Calculated properties

Task: estimate the HSE06 result for CdN2Si (110) in I-42d, #122 (16.9 Å thick layer).
Answer: electron affinity (EA) 3.5 eV

Task: estimate the PET-OMat-S (machine-learned potential) result for GeTaV in Imma, #74.
Answer: incompressibility 186 GPa

Task: estimate the HSE06 result for the Vac_Br (q = 0) defect in orthorhombic BrTl (24-atom host supercell, Br-rich regime) (remark: doubtful: it includes the strain energy of another functional's geometry).
Answer: ΔEf 2.9 eV

Q: What does r²SCAN+SOC give for Au2PdSb2Sn2 (010) in C2/m, #12 (10.6 Å thick layer)?
A: The WF is 4.6 eV.

Task: estimate the PBEsol result for Sr4Pt2Cu6PbAs7 in C2 (close pair) (remark: doubtful: the cells may differ in a second way, such as a distortion that only some of them made, so their differences needn't come from the stated change).
Answer: pair interaction energy (negative = attractive) -0.098 eV

Q: What does LDA give for a freestanding sheet of ordered BiSbSe0.5S0.5Te2 (remark: doubtful: it includes the strain energy of another functional's geometry)?
A: The formation energy is -0.2 eV/atom.

Task: estimate the r2SCAN result for Co3Fe13 in P4/mmm, #123.
Answer: polycrystalline transverse sound velocity 3.393 km s⁻¹ and Debye characteristic temperature from elastic data 498.7 K

Task: estimate the WC result for Cu3Pt (100) in I4/mmm, #139 (5.6 Å thick layer).
Answer: electronic DOS in a window of about ±0.2 eV centered on the Fermi energy 0.343 states/eV per atom